Computed values

rev-vdW-DF2 predicts that the reaction SiH2Cl2* → SiHCl2* + H* on Si-terminated C54-TiSi2(111) precovered with 8.8 Si per nm² (1.36 nm² cell) has a Si-H separation at the saddle point for the dissociating bond of 1.71 Å, a magnitude of the TS imaginary frequency with the slab atoms held fixed of 268 cm⁻¹, a q_Bader(ads) at the TS of -0.35 e and a zero-point energy contribution to the forward activation barrier of -0.10 eV. rev-vdW-DF2 gives the decomposition of surface-bound SiH3 to surface-bound SiH2 and hydrogen adatom on Mo(110) a Si-H separation at the saddle point for the dissociating bond of 1.85 Å, a magnitude of the TS imaginary frequency with the slab atoms held fixed of 393 cm⁻¹, a q_Bader(ads) at the TS of -0.58 e and a zero-point energy contribution to the forward activation barrier of -0.04 eV. rev-vdW-DF2 gives SiH2Br2_ads → SiHBr2_ads + H_ads on silicon-terminated tetragonal MoSi2(112) a Si-H separation at the saddle point for the dissociating bond of 1.62 Å, a magnitude of the TS imaginary frequency with the slab atoms held fixed of 92 cm⁻¹, a q_Bader(ads) at the TS of -0.25 e and a zero-point energy contribution to the forward activation barrier of -0.06 eV.